## reaction Ru(MeCp)2* + O* → Ru(MeCp)* + cyclo[C(CH3)(O)CHCHCHCH]* on Ru(0001)
harmonic transition-state theory on r2SCAN+rVV10//rev-vdW-DF2 results
remark: the same calculation in rev-vdW-DF2 missed its lab check on barriers; only an estimate, as no saddle converged
log10 k<sub>fwd</sub> (s⁻¹ per site, unit coverages) at 200 °C: 1.3
log10 k<sub>fwd</sub> (s⁻¹ per site, unit coverages) at 300 °C: 3.4
log10 k<sub>fwd</sub> (s⁻¹ per site, unit coverages) at 400 °C: 4.8
log10 of the reverse rate constant in s⁻¹ at 300 °C, per site at unit coverages: -4.0

## low-density non-crystalline InGaZnO<sub>4</sub> (mass density 4.75 g/cm³), O atom (bonded to 2 Ga and 1 Zn; 3.35 Å from the defect) at an O vacancy (charge +2; the missing O was bonded to 2 In and 2 Zn; nearest metals Zn at 1.9 Å, Zn at 2.3 Å, In at 2.3 Å, In at 3.0 Å and Zn at 3.3 Å)
r2SCAN results
remark: not checked against measurements; a learned potential made the glass; the structure isn't a minimum in HSE06; includes a lasting rearrangement of the glass; without the cell's charged background, about 0.2 eV higher per unit of positive charge; with the core hole its sign may differ
ΔE<sub>B</sub>(O 1s, initial state) with respect to the pristine-film O average: 0.25 eV
initial-state chemical shift of the O 1s XPS binding energy from the same atom's defect-free value: -0.08 eV

## AlH(hfac) adsorbed on the Ir(111) surface, hfac: hexafluoroacetylacetonate
rev-vdW-DF2 results
remark: a bond is so stretched that an adsorbate may be little more than its pieces; some starts fell apart, so it may be short-lived
minimum adsorbate–surface Al–Ir distance: 2.44 Å
minimum adsorbate–surface H–Ir distance: 1.64 Å
minimum adsorbate–surface C–Ir distance: 2.16 Å
minimum adsorbate–surface O–Ir distance: 2.13 Å
d<sub>max</sub>(Al-O) within the adsorbate: 1.87 Å
d<sub>max</sub>(O-C) within the adsorbate: 1.45 Å

## bare Mo(110), reaction [C4H9S]* + GaMe3 → Me* + [C4H9S]GaMe2 (GaMe3 = trimethylgallium) at a full inhibitor layer of butanethiol (bound by BuSH → C4H9S* + ½ H2; 5.9 per nm²), 1.54 nm² cell, gas at 10 Pa
transition-state theory on optB88-vdW//r2SCAN+rVV10 results
remark: not checked against measurements; a higher saddle may lie on the way; from a constrained structure, not a true saddle; with estimated vibrations
base-10 logarithm of the unimolecular rate constant from the adsorbed state in s⁻¹ at 250 °C: -16.6

## unpassivated a-HfO<sub>2</sub> slab without adsorbates, MoCl5 adsorbed, 1.19 nm² cell
transition-state theory on optB88-vdW//r2SCAN+rVV10 results
remark: not checked against measurements; one patch of a glass that a learned potential made
activation energy of non-dissociative desorption at 250 °C (Arrhenius): 2.93 eV
log10 of the rate coefficient for molecular desorption in s⁻¹ at 150 °C: -16.4
log10 of the rate coefficient for molecular desorption in s⁻¹ at 250 °C: -9.7
log10 of the rate coefficient for molecular desorption in s⁻¹ at 350 °C: -5.2
log10 of the rate coefficient for molecular desorption in s⁻¹ at 450 °C: -1.9

## the reaction CH2CH* + O* → C2H2* + OH* on Ni(111)
RPBE//rev-vdW-DF2 results
remark: not checked against measurements
reaction energy E<sub>rxn</sub>, non-interacting separate adsorbates: -0.35 eV

## cubic RuSi (ruthenium silicide) in #221, freestanding (111) thin film (t = 1.77 nm), 21 atomic layers, both faces Si-terminated
r2SCAN results
remark: this method missed its lab check on elements' work functions
work function: 5.05 eV

## Fe (single atom) / free-standing 1L h-BN with tetravacancy (1 N + 3 adjacent atoms missing), where it lands, in a periodic sheet of 68 atoms
r2SCAN+rVV10 results
HOMO level, with the atom-side vacuum level as zero: -5.85 eV
E<sub>LUMO</sub> − E<sub>vac</sub> (atom side): -4.93 eV

## Sn-doped ZnO (P63mc, 2.08% of Zn sites substituted, 8.8×10²⁰ cm⁻³), periodic array of neutral dopants, at the undoped r2SCAN lattice, no spin-orbit coupling
HSE06 on r2SCAN geometries results
remark: not checked against measurements
theoretical band gap of the pristine host: 2.513 eV
theoretical HOMO–LUMO gap of the doped supercell over the sampled k-points: 1.023 eV

## substrate-free ZrO<sub>2</sub> film with a thickness of 8 cation layers, cut parallel to the (011) plane of the polar Pca21 crystal, polar axis c, with 1 × (NH2⁻ added on the positive face and H⁺ added on the negative face) per 38 Å² cell
r2SCAN+rVV10 results
remark: not checked against measurements
avg. bond length (cation layer no. 1 from the +P surface): 2.107 Å
avg. bond length (cation layer no. 2 from the +P surface): 2.144 Å
avg. bond length (cation layer no. 3 from the +P surface): 2.152 Å
avg. bond length (cation layer no. 4 from the +P surface): 2.148 Å
avg. bond length (cation layer no. 5 from the +P surface): 2.147 Å
avg. bond length (cation layer no. 6 from the +P surface): 2.145 Å

## clean W(110) surface, reaction MoCp2H2 → MoH(C5H5)2* + H* (MoCp2H2 = bis(cyclopentadienyl)dihydridomolybdenum) at a full inhibitor layer of bis(dimethylamino)dimethylsilane (bound by SiMe2(NMe2)2 → SiC4H12N* + C2H6N*; 1.3 per nm²), 1.48 nm² cell
rev-vdW-DF2//r2SCAN+rVV10 results
remark: not checked against measurements; the inhibitors move aside, over an unknown barrier; the top may be a constrained point on the way into the layer
TS energy relative to separated reactants: 1.62 eV
change in transition-state energy on inhibition, inhibited minus uninhibited, most favourable site on each surface: 6.10 eV

## non-crystalline In–Ga–Zn oxide with [In]:[Ga]:[Zn] = 4:2:3, In atom (bonded to 5 O at 2.04 to 2.19 Å), defect-free, quenched sample 2
HSE06 on r2SCAN geometries results
remark: such values missed their lab check, which had only other elements; a learned potential made the glass
¹¹⁵In C_Q: 224 MHz